1. cubic ScNi$_{2}$Al in #225: PBEsol phonon-limited resistivity at 300 K 13 μΩ cm
2. hexagonal BaAuSb in #187: PBEsol density 8.36 g/cm³, states at Fermi level 0.20 per eV per atom